Within DFT (r2SCAN), MgTi₄C₄O [I4/mmm] is found to have a net moment of 0.00 μB/atom.
Rb₄Pt₃S₅ (rubidium platinum sulfide) [R3̄] was studied in DFT (r2SCAN), where its net moment equals 0.00 μB/atom.
Within HSE06+D3, BeTe (beryllium telluride) [P6₃/mmc] is found to have a net moment of 0.00 μB/atom.
TiGeO₃ [R3̄] was studied in r2SCANh, where its net moment equals 0.00 μB/atom.
Within r2SCAN+U, Cs4RbTl3Ni8Cr12O48 [R3] (remark: the magnetic order is undecided) is found to have a net moment of 0.00 μB/atom.
Pt₃As₂Se₉ [P31m] was studied in r2SCAN+D4, where its net moment equals 0.00 μB/atom.
Within DFT (r2SCAN), intermetallic BaPd₅ [P6/mmm] is found to have a net moment of 0.00 μB/atom.
Within hybrid DFT (HSE06), zincblende CdTe [F4̄3m] is found to have a net moment of 0.00 μB/atom.
Within r2SCAN+rVV10, In5Ga3Te20 [I-4] is found to have a net moment of 0.00 μB/atom.
MgAl2GeSe2 [I-4m2] was studied in r2SCAN+rVV10, where its net moment equals 0.00 μB/atom.
Within r2SCAN+U, CrMoSiO₆ [P4₂nm] is found to have a net moment of 0.00 μB/atom.
Within DFT (r2SCAN), Cs₄SnO₄ (cesium tin oxide) [P4̄3n] is found to have a net moment of 0.00 μB/atom.
BaSr₇Ga₄Nb₄O₂₄ [P4̄] was studied in PBE0, where its net moment equals 0.00 μB/atom.
Zr₄N₄SeBr₂ [R3̄m] was studied in r2SCAN+D4, where its net moment equals 0.00 μB/atom.
Within DFT (r2SCAN), KBa₁₁Ru₄H₂₄O₃F [P4/m] is found to have a net moment of 0.00 μB/atom.
Sr₇Ge₅N₄ [P2₁/m] was studied in r2SCAN+rVV10, where its net moment equals 0.00 μB/atom.
MgTa₃B₈ (magnesium tantalum boride) [P6/mmm] was studied in DFT (r2SCAN), where its net moment equals 0.00 μB/atom.
Within DFT (r2SCAN), VO (vanadium oxide) [Pm3̄m] is found to have a net moment of 0.04 μB/atom.
Fe3Co2NiSi2 [P-4m2] was studied in DFT (r2SCAN), where its net moment equals 1.41 μB/atom.
Ni₃GaTeSe [P6₃mc] was studied in DFT (r2SCAN) (remark: the magnetic order is undecided), where its net moment equals 0.00 μB/atom.
Within r2SCANh, BaTa₆O₁₆ (barium tantalum oxide) [Amm2] is found to have a net moment of 0.00 μB/atom.
Within r2SCAN+U, Cu3AsO3 [I-43d] is found to have a net moment of 0.00 μB/atom.
intermetallic CaPr₂ErZn₂ [P4/mmm] was studied in DFT (r2SCAN) (remark: 4f moments left out; the magnetic order is undecided), where its net moment equals 0.00 μB/atom.
Within DFT (r2SCAN), WFe7Al12Si10 [R3] is found to have a net moment of 0.20 μB/atom.